Simulation summary

Within derived from a calculation of masses (PBEsol's bands fitted to HSE06's, with spin-orbit coupling), ZrSeS (P3m1) is found to have a limited electron density-of-states effective mass (HSE06) of 1.98 m_0.
PbS (lead sulfide) (Cmcm) was studied in derived from a calculation of masses (PBEsol's bands fitted to HSE06's, with spin-orbit coupling), where its limited electron density-of-states effective mass (HSE06) equals 0.33 m_0.